Computed values

According to PBE0, V3PO7 [R3m] (collinear up-up-down state) has a net magnetic moment μ of 0.18 Bohr magnetons per atom.
According to DFT-PBEsol, TaFeCo4 [F-43m] has a net magnetic moment μ of 1.05 Bohr magnetons per atom.
At the DFT-PBEsol level, VFeIrNi [Pmmm] (biaxially strained by -1% in the (001) plane) (remark: doubtful) shows a net magnetic moment μ of 0.38 Bohr magnetons per atom.
According to DFT-r2SCAN, Mn2CrGeS6 [R3] has a net magnetic moment μ of 1.04 Bohr magnetons per atom.
According to HISS, Ni2AgCu5 [C2/m] (biaxially strained by -1% in the (010) plane) has a net magnetic moment μ of 0.22 Bohr magnetons per atom.
At the optB86b-vdW level, CoNi3Se2S2 [Cmm2] shows a net magnetic moment μ of 0.18 Bohr magnetons per atom.
At the DFT-r2SCAN level, Fe3CoPdIr [P3m1] shows a net magnetic moment μ of 1.97 Bohr magnetons per atom.
At the DFT-r2SCAN level, UAs [Fm-3m] shows a net magnetic moment μ of 1.38 Bohr magnetons per atom.